Relaxed structures from a DFT study of Hf on Zr's site at the coherent twin boundary through the cations on (111) in ZrN (Fm-3m)

They can include metastable forms and reference structures, such as a clean host or a free molecule. Learned potentials proposed many of the starting structures, and made any amorphous part.

A guest at one site (HfN126Zr125), relaxed in r2SCAN:
252
Lattice="9.7285 0 0 -4.8643 8.4252 0 0 0 37.2119" pbc="T T T"
Zr 1.624 0.938 1.274
Zr 4.862 0.938 1.274
Zr 8.107 0.939 1.277
Zr 0.001 3.744 1.275
Zr 3.243 3.741 1.274
Zr 6.485 3.744 1.275
Zr -1.621 6.554 1.275
Zr 1.619 6.552 1.277
Zr 4.867 6.552 1.277
N 0 1.87 2.587
N 3.243 1.872 2.591
N 6.486 1.87 2.587
N -1.621 4.681 2.583
N 1.623 4.682 2.587
N 4.862 4.682 2.587
N -3.245 7.49 2.587
N 0.002 7.49 2.587
N 3.243 7.489 2.585
Zr -1.621 2.811 3.908
Zr 1.617 2.811 3.9
Zr 4.869 2.811 3.9
Zr -3.241 5.616 3.908
Zr -0.002 5.616 3.908
Zr 3.243 5.621 3.91
Zr -1.621 8.42 3.9
Zr 1.625 8.423 3.91
Zr 4.861 8.423 3.91
N 8.107 0.937 5.258
N 1.65 0.952 5.273
N 4.836 0.952 5.273
N 0.002 3.743 5.259
N 3.243 3.712 5.273
N 6.483 3.743 5.259
N -1.621 6.556 5.259
N 1.62 6.552 5.258
N 4.865 6.552 5.258
Zr -0.006 1.872 6.565
Hf 3.243 1.872 6.579
Zr 6.491 1.872 6.565
Zr -1.621 4.681 6.563
Zr 1.619 4.686 6.565
Zr 4.867 4.686 6.565
Zr -3.246 7.484 6.565
Zr 0.004 7.484 6.565
Zr 3.243 7.489 6.567
N 0 0 7.845
N 3.243 0.027 7.826
N 6.485 0 7.845
N -1.621 2.81 7.846
N 1.645 2.795 7.826
N 4.841 2.795 7.826
N -3.242 5.616 7.846
N -0.001 5.616 7.846
N 3.243 5.616 7.845
Zr 1.619 0.935 9.248
Zr 4.867 0.935 9.248
Zr 8.107 0.938 9.245
Zr 0.002 3.743 9.244
Zr 3.243 3.747 9.248
Zr 6.484 3.743 9.244
Zr -1.621 6.555 9.244
Zr 1.62 6.552 9.245
Zr 4.866 6.552 9.245
N 0 0 10.648
N 3.243 0 10.644
N 6.486 0 10.648
N -1.621 2.81 10.646
N 1.621 2.808 10.644
N 4.864 2.808 10.644
N -3.242 5.616 10.646
N -0.001 5.616 10.646
N 3.243 5.617 10.648
Zr -0.001 1.873 11.927
Zr 3.243 1.872 11.922
Zr 6.486 1.873 11.927
Zr -1.621 4.681 11.926
Zr 1.621 4.681 11.927
Zr 4.865 4.681 11.927
Zr -3.243 7.488 11.927
Zr 0 7.488 11.927
Zr 3.243 7.489 11.928
N 1.622 0.936 13.234
N 4.864 0.936 13.234
N 8.107 0.936 13.235
N 0 3.744 13.235
N 3.243 3.744 13.234
N 6.486 3.744 13.235
N -1.621 6.553 13.235
N 1.621 6.553 13.235
N 4.864 6.553 13.235
Zr 0 0 14.587
Zr 3.243 0 14.587
Zr 6.486 0 14.587
Zr -1.621 2.808 14.586
Zr 1.622 2.808 14.587
Zr 4.864 2.808 14.587
Zr -3.243 5.617 14.586
Zr 0 5.617 14.586
Zr 3.243 5.617 14.587
N 0 1.872 15.908
N 3.243 1.872 15.907
N 6.486 1.872 15.908
N -1.621 4.681 15.908
N 1.621 4.681 15.908
N 4.864 4.681 15.908
N -3.243 7.489 15.908
N 0 7.489 15.908
N 3.243 7.489 15.908
Zr 1.622 0.936 17.22
Zr 4.864 0.936 17.22
Zr 8.107 0.936 17.22
Zr 0 3.745 17.22
Zr 3.243 3.744 17.22
Zr 6.486 3.745 17.22
Zr -1.621 6.553 17.22
Zr 1.622 6.553 17.22
Zr 4.864 6.553 17.22
N 0 0 18.549
N 3.243 0 18.549
N 6.486 0 18.549
N -1.621 2.808 18.549
N 1.621 2.808 18.549
N 4.864 2.808 18.549
N -3.243 5.617 18.549
N 0 5.617 18.549
N 3.243 5.617 18.549
Zr 0 1.872 19.878
Zr 3.243 1.872 19.878
Zr 6.486 1.872 19.878
Zr -1.621 4.681 19.878
Zr 1.621 4.681 19.878
Zr 4.864 4.681 19.878
Zr -3.243 7.489 19.878
Zr 0 7.489 19.878
Zr 3.243 7.489 19.879
N 1.621 0.936 21.19
N 4.864 0.936 21.19
N 8.107 0.936 21.191
N 0 3.744 21.19
N 3.243 3.745 21.19
N 6.486 3.744 21.19
N -1.621 6.553 21.19
N 1.621 6.553 21.191
N 4.864 6.553 21.191
Zr 0 0 22.511
Zr 3.243 0 22.511
Zr 6.485 0 22.511
Zr -1.621 2.808 22.511
Zr 1.621 2.808 22.511
Zr 4.864 2.808 22.511
Zr -3.243 5.617 22.511
Zr 0 5.617 22.511
Zr 3.243 5.617 22.511
N 0 1.872 23.863
N 3.243 1.872 23.863
N 6.486 1.872 23.863
N -1.621 4.681 23.863
N 1.621 4.681 23.863
N 4.864 4.681 23.863
N -3.243 7.489 23.863
N 0 7.489 23.863
N 3.243 7.489 23.863
Zr 1.621 0.936 25.172
Zr 4.864 0.936 25.172
Zr 8.107 0.936 25.172
Zr 0 3.745 25.172
Zr 3.243 3.745 25.172
Zr 6.486 3.745 25.172
Zr -1.621 6.553 25.172
Zr 1.621 6.553 25.172
Zr 4.864 6.553 25.172
N 0 0 26.452
N 3.243 0 26.452
N 6.486 0 26.452
N -1.621 2.808 26.451
N 1.622 2.808 26.452
N 4.864 2.808 26.452
N -3.243 5.617 26.451
N 0 5.617 26.451
N 3.243 5.617 26.452
Zr 0 1.872 27.854
Zr 3.243 1.872 27.854
Zr 6.486 1.872 27.854
Zr -1.621 4.681 27.853
Zr 1.621 4.681 27.854
Zr 4.864 4.681 27.854
Zr -3.243 7.489 27.854
Zr 0 7.489 27.854
Zr 3.243 7.489 27.853
N 0 0 29.255
N 3.243 0 29.256
N 6.486 0 29.255
N -1.621 2.809 29.255
N 1.621 2.809 29.256
N 4.865 2.809 29.256
N -3.243 5.617 29.255
N 0 5.617 29.255
N 3.243 5.617 29.255
Zr 1.621 0.936 30.534
Zr 4.865 0.936 30.534
Zr 8.107 0.937 30.535
Zr -0.001 3.745 30.535
Zr 3.243 3.745 30.534
Zr 6.486 3.745 30.535
Zr -1.621 6.552 30.535
Zr 1.621 6.552 30.535
Zr 4.865 6.552 30.535
N 0.001 1.871 31.843
N 3.243 1.872 31.845
N 6.485 1.871 31.843
N -1.621 4.681 31.844
N 1.623 4.681 31.843
N 4.863 4.681 31.843
N -3.244 7.49 31.843
N 0.001 7.49 31.843
N 3.243 7.489 31.843
Zr 0 0 33.197
Zr 6.486 0 33.197
Zr -1.621 2.809 33.195
Zr 1.619 2.81 33.196
Zr 4.867 2.81 33.196
Zr -3.243 5.617 33.195
Zr 0 5.617 33.195
Zr 3.243 5.617 33.197
Zr -1.621 8.422 33.196
N 1.623 0.937 34.515
N 4.863 0.937 34.515
N 8.107 0.937 34.516
N 0 3.744 34.518
N 3.243 3.743 34.515
N 6.486 3.744 34.518
N -1.621 6.553 34.518
N 1.621 6.552 34.516
N 4.865 6.552 34.516
Zr 0 1.871 35.828
Zr 3.243 1.872 35.829
Zr 6.486 1.871 35.828
Zr -1.621 4.681 35.828
Zr 1.623 4.681 35.828
Zr 4.863 4.681 35.828
Zr -3.244 7.49 35.828
Zr 0.001 7.49 35.828
Zr 3.243 7.489 35.826
N 6.487 -0.001 37.16
N 9.727 -0.001 37.16
N -1.621 2.808 37.156
N 1.62 2.809 37.156
N 4.866 2.809 37.156
N -3.243 5.617 37.156
N 0 5.617 37.156
N 3.243 5.618 37.16
N -1.621 8.423 37.156

A guest at one site (HfN126Zr125), relaxed in r2SCAN:
252
Lattice="9.7285 0 0 -4.8643 8.4252 0 0 0 37.2119" pbc="T T T"
Zr 1.623 0.937 1.266
Zr 4.864 0.939 1.276
Zr 8.105 0.937 1.266
Zr 0 3.739 1.279
Zr 3.245 3.743 1.276
Zr 6.483 3.743 1.276
Zr -1.626 6.556 1.279
Zr 1.626 6.556 1.279
Zr 4.864 6.551 1.266
N 0 1.839 2.613
N 3.24 1.871 2.584
N 6.488 1.871 2.584
N -1.618 4.683 2.581
N 1.618 4.683 2.581
N 4.864 4.684 2.584
N -3.272 7.506 2.613
N 0 7.485 2.581
N 3.272 7.506 2.613
Hf 0 0 3.903
Zr 3.255 0.001 3.906
Zr 6.473 0.001 3.906
Zr -1.628 2.819 3.906
Zr 1.628 2.819 3.906
Zr 4.864 2.808 3.902
Zr -3.237 5.606 3.906
Zr 0 5.617 3.911
Zr 3.237 5.606 3.906
N 1.59 0.918 5.235
N 8.138 0.918 5.235
N 4.864 6.589 5.235
N 4.864 0.938 5.258
N 0 3.739 5.257
N 3.245 3.743 5.258
N 6.484 3.743 5.258
N -1.626 6.556 5.257
N 1.626 6.556 5.257
Zr 0 1.877 6.575
Zr 3.245 1.874 6.557
Zr 6.483 1.874 6.557
Zr -1.619 4.682 6.562
Zr 1.619 4.682 6.562
Zr 4.864 4.678 6.557
Zr -3.238 7.486 6.575
Zr 0 7.487 6.562
Zr 3.238 7.486 6.575
N 0 0 7.842
N 3.244 0.001 7.842
N 6.484 0.001 7.842
N 1.623 2.809 7.842
N 4.864 2.808 7.841
N 8.105 2.809 7.842
N 0 5.617 7.846
N 3.243 5.615 7.842
N 6.485 5.615 7.842
Zr 1.622 0.936 9.245
Zr 4.864 0.937 9.243
Zr 8.107 0.936 9.245
Zr 0 3.745 9.245
Zr 3.244 3.744 9.243
Zr 6.485 3.744 9.243
Zr -1.621 6.553 9.245
Zr 1.621 6.553 9.245
Zr 4.864 6.553 9.245
N 0 0 10.646
N 3.243 -0.001 10.646
N 6.486 -0.001 10.646
N -1.621 2.809 10.646
N 1.621 2.809 10.646
N 4.864 2.808 10.646
N -3.242 5.617 10.646
N 0 5.617 10.647
N 3.242 5.617 10.646
Zr 0 1.872 11.927
Zr 3.243 1.872 11.925
Zr 6.485 1.872 11.925
Zr -1.622 4.68 11.927
Zr 1.622 4.68 11.927
Zr 4.864 4.68 11.925
Zr -3.243 7.489 11.927
Zr 0 7.49 11.927
Zr 3.243 7.489 11.927
N 1.622 0.936 13.235
N 4.864 0.936 13.235
N 8.107 0.936 13.235
N 0 3.745 13.235
N 3.243 3.744 13.235
N 6.486 3.744 13.235
N -1.621 6.553 13.235
N 1.621 6.553 13.235
N 4.864 6.553 13.235
Zr 0 0 14.587
Zr 3.243 0 14.587
Zr 6.486 0 14.587
Zr -1.621 2.808 14.587
Zr 1.621 2.808 14.587
Zr 4.864 2.808 14.586
Zr -3.243 5.617 14.587
Zr 0 5.617 14.588
Zr 3.243 5.617 14.587
N 0 1.872 15.908
N 3.243 1.872 15.908
N 6.485 1.872 15.908
N -1.622 4.681 15.908
N 1.622 4.681 15.908
N 4.864 4.68 15.908
N -3.243 7.489 15.908
N 0 7.489 15.908
N 3.243 7.489 15.908
Zr 1.621 0.936 17.22
Zr 4.864 0.936 17.22
Zr 8.107 0.936 17.22
Zr 0 3.744 17.22
Zr 3.243 3.745 17.22
Zr 6.486 3.745 17.22
Zr -1.622 6.553 17.22
Zr 1.622 6.553 17.22
Zr 4.864 6.553 17.22
N 0 0 18.549
N 3.243 0 18.549
N 6.485 0 18.549
N -1.621 2.809 18.549
N 1.621 2.809 18.549
N 4.864 2.808 18.549
N -3.243 5.617 18.549
N 0 5.617 18.55
N 3.243 5.617 18.549
Zr 0 1.872 19.878
Zr 3.243 1.872 19.878
Zr 6.486 1.872 19.878
Zr -1.622 4.68 19.879
Zr 1.622 4.68 19.879
Zr 4.864 4.681 19.878
Zr -3.243 7.489 19.878
Zr 0 7.49 19.879
Zr 3.243 7.489 19.878
N 1.622 0.936 21.191
N 4.864 0.936 21.191
N 8.107 0.936 21.191
N 0 3.745 21.19
N 3.243 3.745 21.191
N 6.486 3.745 21.191
N -1.621 6.553 21.19
N 1.621 6.553 21.19
N 4.864 6.553 21.191
Zr 0 0 22.512
Zr 3.243 0 22.512
Zr 6.486 0 22.512
Zr -1.621 2.808 22.512
Zr 1.621 2.808 22.512
Zr 4.864 2.808 22.511
Zr -3.243 5.617 22.512
Zr 0 5.617 22.512
Zr 3.243 5.617 22.512
N 0 1.872 23.864
N 3.243 1.872 23.863
N 6.485 1.872 23.863
N -1.622 4.681 23.864
N 1.622 4.681 23.864
N 4.864 4.68 23.863
N -3.243 7.489 23.864
N 0 7.489 23.864
N 3.243 7.489 23.864
Zr 1.622 0.936 25.172
Zr 4.864 0.936 25.172
Zr 8.107 0.936 25.172
Zr 0 3.744 25.172
Zr 3.243 3.744 25.172
Zr 6.486 3.744 25.172
Zr -1.621 6.553 25.172
Zr 1.621 6.553 25.172
Zr 4.864 6.553 25.172
N 0 0 26.452
N 3.243 0 26.452
N 6.486 0 26.452
N -1.621 2.808 26.452
N 1.621 2.808 26.452
N 4.864 2.808 26.452
N -3.243 5.617 26.452
N 0 5.617 26.452
N 3.243 5.617 26.452
Zr 0 1.872 27.854
Zr 3.243 1.872 27.854
Zr 6.486 1.872 27.854
Zr -1.621 4.681 27.854
Zr 1.621 4.681 27.854
Zr 4.864 4.681 27.854
Zr -3.243 7.489 27.854
Zr 0 7.489 27.854
Zr 3.243 7.489 27.854
N 0 0 29.258
N 3.243 0 29.256
N 6.485 0 29.256
N -1.621 2.809 29.256
N 1.621 2.809 29.256
N 4.864 2.808 29.255
N -3.242 5.616 29.256
N 0 5.617 29.256
N 3.242 5.616 29.256
Zr 1.623 0.937 30.534
Zr 4.864 0.937 30.536
Zr 8.105 0.937 30.534
Zr 0 3.745 30.536
Zr 3.244 3.744 30.536
Zr 6.485 3.744 30.536
Zr -1.621 6.553 30.536
Zr 1.621 6.553 30.536
Zr 4.864 6.551 30.534
N 0 1.871 31.845
N 3.241 1.871 31.845
N 6.488 1.871 31.845
N -1.621 4.681 31.843
N 1.621 4.681 31.843
N 4.864 4.683 31.845
N -3.244 7.49 31.845
N 0 7.488 31.843
N 3.244 7.49 31.845
Zr 0 0 33.198
Zr -1.622 2.811 33.196
Zr 1.622 2.811 33.196
Zr 4.864 2.808 33.194
Zr -3.241 5.615 33.196
Zr 0 5.617 33.199
Zr 3.241 5.615 33.196
Zr -1.619 8.424 33.196
Zr 1.619 8.424 33.196
N 1.621 0.936 34.514
N 4.864 0.939 34.519
N 8.107 0.936 34.514
N 0 3.742 34.518
N 3.245 3.743 34.519
N 6.484 3.743 34.519
N -1.623 6.554 34.518
N 1.623 6.554 34.518
N 4.864 6.553 34.514
Zr 0 1.872 35.831
Zr 3.239 1.87 35.831
Zr 6.49 1.87 35.831
Zr -1.621 4.681 35.829
Zr 1.621 4.681 35.829
Zr 4.864 4.685 35.831
Zr -3.243 7.489 35.831
Zr 0 7.488 35.829
Zr 3.243 7.489 35.831
N 0 0 37.156
N -1.622 2.812 37.158
N 1.622 2.812 37.158
N 4.864 2.808 37.152
N -3.24 5.614 37.158
N 0 5.617 37.167
N 3.24 5.614 37.158
N -1.618 8.424 37.158
N 1.618 8.424 37.158

A guest at one site (HfN126Zr125), relaxed in r2SCAN:
252
Lattice="9.7285 0 0 -4.8643 8.4252 0 0 0 37.2119" pbc="T T T"
Zr 1.621 0.936 1.277
Zr 4.865 0.935 1.276
Zr 8.107 0.935 1.276
Zr 0 3.745 1.276
Zr 3.242 3.745 1.276
Zr 6.486 3.745 1.276
Zr -1.621 6.553 1.276
Zr 1.621 6.553 1.276
Zr 4.864 6.553 1.276
N 0 1.872 2.587
N 3.243 1.872 2.587
N 6.486 1.873 2.589
N -1.622 4.681 2.589
N 1.621 4.681 2.589
N 4.865 4.681 2.589
N -3.243 7.489 2.587
N 0 7.489 2.589
N 3.243 7.489 2.589
Zr 0 0 3.909
Zr 3.243 0 3.909
Zr 6.486 0 3.91
Zr -1.62 2.807 3.909
Zr 1.621 2.808 3.909
Zr 4.863 2.807 3.909
Zr -3.243 5.619 3.909
Zr 0 5.617 3.91
Zr 3.243 5.617 3.91
N 1.621 0.936 5.259
N 4.865 0.935 5.261
N 8.106 0.935 5.261
N 0.001 3.746 5.261
N 3.242 3.746 5.261
N 6.486 3.745 5.259
N -1.62 6.553 5.261
N 1.621 6.553 5.265
N 4.863 6.553 5.261
Zr 0.001 1.872 6.567
Zr 3.242 1.872 6.567
Zr 6.486 1.872 6.569
Zr -1.621 4.681 6.569
Zr 1.621 4.678 6.572
Zr 4.864 4.681 6.569
Zr -3.243 7.49 6.567
Zr -0.003 7.491 6.572
Zr 3.245 7.491 6.572
N 6.486 0.001 7.849
N -1.622 2.809 7.847
N 4.865 2.809 7.847
N -3.243 5.616 7.847
N -0.001 5.616 7.849
N 3.244 5.616 7.849
N 0.018 0.011 7.858
N 3.225 0.011 7.858
N 1.621 2.787 7.858
Hf 1.621 0.936 9.248
Zr 4.863 0.938 9.248
Zr 8.108 0.938 9.248
Zr -0.001 3.742 9.248
Zr 3.244 3.742 9.248
Zr 6.486 3.745 9.248
Zr -1.624 6.553 9.248
Zr 1.621 6.553 9.248
Zr 4.867 6.553 9.248
N 0.018 0.011 10.639
N 3.224 0.011 10.639
N 6.486 0.001 10.648
N -1.622 2.809 10.65
N 1.621 2.787 10.639
N 4.865 2.809 10.65
N -3.243 5.616 10.65
N -0.001 5.616 10.648
N 3.243 5.616 10.648
Zr 0.001 1.872 11.93
Zr 3.242 1.872 11.93
Zr 6.486 1.872 11.927
Zr -1.621 4.681 11.927
Zr 1.621 4.677 11.924
Zr 4.864 4.681 11.927
Zr -3.243 7.49 11.93
Zr -0.003 7.491 11.924
Zr 3.246 7.491 11.924
N 1.621 0.936 13.238
N 4.866 0.935 13.236
N 8.106 0.935 13.236
N 0 3.746 13.236
N 3.243 3.746 13.236
N 6.486 3.745 13.238
N -1.62 6.552 13.236
N 1.621 6.553 13.231
N 4.863 6.552 13.236
Zr 0 0 14.587
Zr 3.242 0 14.587
Zr 6.486 0 14.587
Zr -1.619 2.807 14.588
Zr 1.621 2.808 14.587
Zr 4.862 2.807 14.588
Zr -3.243 5.619 14.588
Zr 0 5.617 14.587
Zr 3.243 5.617 14.587
N 0 1.873 15.91
N 3.243 1.873 15.91
N 6.486 1.873 15.908
N -1.622 4.68 15.908
N 1.621 4.681 15.907
N 4.865 4.68 15.908
N -3.243 7.488 15.91
N 0 7.489 15.907
N 3.243 7.489 15.907
Zr 1.621 0.936 17.219
Zr 4.865 0.935 17.221
Zr 8.107 0.935 17.221
Zr 0 3.745 17.221
Zr 3.242 3.745 17.221
Zr 6.486 3.745 17.22
Zr -1.62 6.553 17.221
Zr 1.621 6.553 17.22
Zr 4.863 6.553 17.221
N 0.001 0 18.55
N 3.242 0 18.55
N -1.621 2.808 18.549
N 1.621 2.808 18.55
N 4.864 2.808 18.549
N -3.243 5.617 18.549
N 6.486 0 18.55
N 0 5.617 18.55
N 3.243 5.617 18.55
Zr 0 1.872 19.879
Zr 3.243 1.872 19.879
Zr 6.486 1.873 19.879
Zr -1.622 4.68 19.879
Zr 1.621 4.681 19.878
Zr 4.865 4.68 19.879
Zr -3.243 7.489 19.879
Zr 0 7.489 19.878
Zr 3.243 7.489 19.878
N 1.621 0.936 21.19
N 4.865 0.936 21.191
N 8.107 0.936 21.191
N 0 3.745 21.191
N 3.243 3.745 21.191
N 6.486 3.745 21.192
N -1.621 6.553 21.191
N 1.621 6.553 21.191
N 4.864 6.553 21.191
Zr 0.001 0 22.512
Zr 3.242 0 22.512
Zr 6.486 0 22.511
Zr -1.621 2.808 22.511
Zr 1.621 2.807 22.512
Zr 4.864 2.808 22.511
Zr -3.243 5.617 22.511
Zr 0 5.617 22.511
Zr 3.243 5.617 22.511
N 0 1.873 23.864
N 3.243 1.873 23.864
N 6.486 1.873 23.864
N -1.622 4.68 23.864
N 1.621 4.681 23.864
N 4.865 4.68 23.864
N -3.243 7.489 23.864
N 0 7.489 23.864
N 3.243 7.489 23.864
Zr 1.621 0.936 25.172
Zr 4.864 0.936 25.172
Zr 8.107 0.936 25.172
Zr 0 3.744 25.172
Zr 3.243 3.744 25.172
Zr 6.486 3.745 25.174
Zr -1.621 6.553 25.172
Zr 1.621 6.553 25.173
Zr 4.864 6.553 25.172
N 0 0 26.452
N 3.243 0 26.452
N 6.486 0 26.452
N -1.621 2.808 26.452
N 1.621 2.808 26.452
N 4.864 2.808 26.452
N -3.243 5.617 26.452
N 0 5.617 26.452
N 3.243 5.617 26.452
Zr 0 1.872 27.854
Zr 3.243 1.872 27.854
Zr 6.486 1.872 27.854
Zr -1.621 4.681 27.854
Zr 1.621 4.681 27.854
Zr 4.864 4.681 27.854
Zr -3.243 7.489 27.854
Zr 0 7.489 27.854
Zr 3.243 7.489 27.854
N 0 0 29.256
N 3.243 0 29.256
N 6.486 0 29.256
N -1.621 2.808 29.256
N 1.621 2.808 29.256
N 4.864 2.808 29.256
N -3.243 5.617 29.256
N 0 5.617 29.256
N 3.243 5.617 29.256
Zr 1.621 0.936 30.536
Zr 4.864 0.936 30.536
Zr 8.107 0.936 30.536
Zr 0 3.744 30.536
Zr 3.243 3.744 30.536
Zr 6.486 3.745 30.535
Zr -1.622 6.553 30.536
Zr 1.621 6.553 30.535
Zr 4.864 6.553 30.536
N 0 1.872 31.844
N 3.243 1.872 31.844
N 6.486 1.873 31.844
N -1.622 4.68 31.844
N 1.621 4.681 31.845
N 4.865 4.68 31.844
N -3.243 7.489 31.844
N 0 7.489 31.845
N 3.243 7.489 31.845
Zr 0.001 0 33.196
Zr 3.242 0 33.196
Zr 6.486 0 33.197
Zr -1.621 2.808 33.196
Zr 1.621 2.808 33.196
Zr 4.864 2.808 33.196
Zr -3.243 5.617 33.196
Zr 0 5.617 33.197
Zr 3.243 5.617 33.197
N 1.621 0.936 34.518
N 4.864 0.936 34.517
N 8.107 0.936 34.517
N 0 3.745 34.517
N 3.243 3.745 34.517
N 6.486 3.745 34.517
N -1.621 6.553 34.517
N 1.621 6.553 34.517
N 4.864 6.553 34.517
Zr 0 1.872 35.829
Zr 3.243 1.872 35.829
Zr 6.486 1.873 35.83
Zr -1.622 4.68 35.83
Zr 1.621 4.681 35.83
Zr 4.865 4.68 35.83
Zr -3.243 7.489 35.829
Zr 0 7.489 35.83
Zr 3.243 7.489 35.83
N 0.001 0 37.159
N 3.242 0 37.159
N 6.486 0 37.158
N -1.621 2.808 37.159
N 1.621 2.808 37.159
N 4.864 2.808 37.159
N -3.243 5.617 37.159
N 0 5.617 37.158
N 3.243 5.617 37.158
